Q: What does DFT-HSE06 give for SmDyEr$_2$N$_4$ (P2/m) (remark: 4f levels left out)?
A: The calculated E$_g$ is 0.80 eV.

Task: estimate the DFT-HSE06 result for MgGaCrO$_4$ (P4$_1$22).
Answer: calculated E$_g$ 5.19 eV